1. Ta$_{5}$W$_{4}$Ru in P4/mmm, #123: DFT (r2SCAN) plasma frequency 5.67 eV, root-mean-square Fermi velocity 6.51 ×10⁵ m/s, λ × ρ$_{0}$ 11.2 ×10⁻¹⁶ Ω m², plasma frequency along the direction where it is lowest 4.48 eV, ħω_p (max) 6.18 eV, product of resistivity and electron mean free path along the most favourable axis 9.45 ×10⁻¹⁶ Ω m²
2. BaPt2In2 in C2/c: DFT (r2SCAN) plasma frequency 3.69 eV, root-mean-square Fermi velocity 5.32 ×10⁵ m/s, λ × ρ$_{0}$ 20.4 ×10⁻¹⁶ Ω m², plasma frequency along the direction where it is lowest 3.04 eV, ħω_p (max) 4.39 eV, product of resistivity and electron mean free path along the most favourable axis 15.3 ×10⁻¹⁶ Ω m²
3. Sc$_{6}$MnIn$_{2}$ in P$\bar{6}$2m, #189: DFT (r2SCAN) plasma frequency 2.74 eV, root-mean-square Fermi velocity 3.04 ×10⁵ m/s, λ × ρ$_{0}$ 23.6 ×10⁻¹⁶ Ω m², plasma frequency along the direction where it is lowest 1.11 eV, ħω_p (max) 4.48 eV, product of resistivity and electron mean free path along the most favourable axis 9.91 ×10⁻¹⁶ Ω m²
4. Mg12In6Ga in R-3: DFT (r2SCAN) plasma frequency 4.71 eV, root-mean-square Fermi velocity 7.10 ×10⁵ m/s, λ × ρ$_{0}$ 16.7 ×10⁻¹⁶ Ω m², plasma frequency along the direction where it is lowest 4.32 eV, ħω_p (max) 4.89 eV, product of resistivity and electron mean free path along the most favourable axis 15.5 ×10⁻¹⁶ Ω m²
5. CrFeSb in F-43m: DFT (r2SCAN) plasma frequency 3.90 eV, root-mean-square Fermi velocity 4.14 ×10⁵ m/s, λ × ρ$_{0}$ 14.8 ×10⁻¹⁶ Ω m², spin polarization P of the electric current 68 %
6. La$_{2}$Pd$_{5}$Cu$_{5}$ in Pmmm, #47: DFT (r2SCAN) plasma frequency 4.22 eV, root-mean-square Fermi velocity 6.28 ×10⁵ m/s, λ × ρ$_{0}$ 18.0 ×10⁻¹⁶ Ω m², plasma frequency along the direction where it is lowest 3.74 eV, ħω_p (max) 4.54 eV, product of resistivity and electron mean free path along the most favourable axis 16.5 ×10⁻¹⁶ Ω m²
7. Sr$_{2}$Pt$_{4}$Zn$_{3}$Sb in P$\bar{4}$m2, #115: DFT (r2SCAN) plasma frequency 4.16 eV, root-mean-square Fermi velocity 6.52 ×10⁵ m/s, λ × ρ$_{0}$ 19.5 ×10⁻¹⁶ Ω m², plasma frequency along the direction where it is lowest 2.81 eV, ħω_p (max) 4.69 eV, product of resistivity and electron mean free path along the most favourable axis 15.7 ×10⁻¹⁶ Ω m²
8. Sr3Al2TaO9 in P-3m1: DFT (r2SCAN) plasma frequency 1.53 eV, root-mean-square Fermi velocity 2.23 ×10⁵ m/s, λ × ρ$_{0}$ 47.7 ×10⁻¹⁶ Ω m², plasma frequency along the direction where it is lowest 0.27 eV, ħω_p (max) 1.86 eV, product of resistivity and electron mean free path along the most favourable axis 32.1 ×10⁻¹⁶ Ω m²
9. Pt$_{8}$As in I4/mmm, #139: DFT (r2SCAN) plasma frequency 4.91 eV, root-mean-square Fermi velocity 3.65 ×10⁵ m/s, λ × ρ$_{0}$ 8.26 ×10⁻¹⁶ Ω m², plasma frequency along the direction where it is lowest 4.74 eV, ħω_p (max) 5.24 eV, product of resistivity and electron mean free path along the most favourable axis 7.44 ×10⁻¹⁶ Ω m²
10. Ta$_{5}$Al$_{3}$C in P6$_{3}$/mcm, #193: DFT (r2SCAN) plasma frequency 2.89 eV, root-mean-square Fermi velocity 4.06 ×10⁵ m/s, λ × ρ$_{0}$ 26.2 ×10⁻¹⁶ Ω m², plasma frequency along the direction where it is lowest 2.39 eV, ħω_p (max) 3.68 eV, product of resistivity and electron mean free path along the most favourable axis 16.9 ×10⁻¹⁶ Ω m²
11. NbCoRhPd in Pmmm, #47: DFT (r2SCAN) plasma frequency 3.52 eV, root-mean-square Fermi velocity 3.96 ×10⁵ m/s, λ × ρ$_{0}$ 19.5 ×10⁻¹⁶ Ω m², plasma frequency along the direction where it is lowest 2.61 eV, ħω_p (max) 4.00 eV, product of resistivity and electron mean free path along the most favourable axis 14.0 ×10⁻¹⁶ Ω m²
12. LaCuGaAl$_{2}$ in Imm2, #44: DFT (r2SCAN) plasma frequency 4.45 eV, root-mean-square Fermi velocity 7.16 ×10⁵ m/s, λ × ρ$_{0}$ 19.5 ×10⁻¹⁶ Ω m², plasma frequency along the direction where it is lowest 3.86 eV, ħω_p (max) 4.84 eV, product of resistivity and electron mean free path along the most favourable axis 17.2 ×10⁻¹⁶ Ω m²